DFT results

When WMo2CrC4 (space group Imm2) (44% unlike-species pairs, Imm2 ordering) is calculated with MACE-MPA-0 (machine-learned potential), the formation energy from the elements is 0.0 eV atom⁻¹.
When V3Mo3Ge2 (space group Pmm2) is calculated with r2SCAN meta-GGA, the formation energy from the elements is -0.3 eV atom⁻¹.
We ran r2SCAN meta-GGA on SrIn2S4 (space group I422) and found that its formation energy from the elements is -1.2 eV atom⁻¹.
We ran DFT (PBEsol) on NaGaHfTe4 (space group Cm) and found that its formation energy from the elements is -0.6 eV atom⁻¹.
When Sr2ScIn3O8 (space group R-3m) is calculated with DFT (PBEsol), the formation energy from the elements is -2.3 eV atom⁻¹.
We ran DFT-LDA on Mg2SnO4 (space group C2/m) and found that its formation energy from the elements is -2.6 eV atom⁻¹.
We ran MACE-MPA-0 (machine-learned potential) on Pd7AgCuSn3 (space group Imm2) and found that its formation energy from the elements is -0.4 eV atom⁻¹.
When HfZr2S2Te3Se (space group P1) is calculated with r²SCAN+D3(BJ), the formation energy from the elements is -1.4 eV atom⁻¹.
When Ba2AcLaO4I2 (space group Cm) is calculated with MS0 (remark: doubtful: it includes the strain energy of another functional's geometry), the formation energy from the elements is -3.0 eV atom⁻¹.
When Ba2LiAg3In4 (space group P-4m2) is calculated with SCAN, the formation energy from the elements is -0.4 eV atom⁻¹.
We ran r2SCAN meta-GGA on Au4SnGeSb2 (space group Imma) (46% unlike-species pairs, Imma ordering) and found that its formation energy from the elements is 0.0 eV atom⁻¹.
When Hf5Fe4Ga (space group P4/mmm) is calculated with HSE06 hybrid DFT (remark: doubtful: it includes the strain energy of another functional's geometry), the formation energy from the elements is 0.0 eV atom⁻¹.
We ran SevenNet-l3i5 (machine-learned potential) on YScGa2N4 (space group R3m) and found that its formation energy from the elements is -0.9 eV atom⁻¹.
When Zr3TiS8 (space group Cmmm) is calculated with HSE06 hybrid DFT, the formation energy from the elements is -1.5 eV atom⁻¹.
When ZrTiSe2Te2 (space group P-3m1) is calculated with rev-vdW-DF2, the formation energy from the elements is -1.0 eV atom⁻¹.
We ran DFT (PBEsol) on CsIn4I5 (space group R-3m) and found that its formation energy from the elements is -0.8 eV atom⁻¹.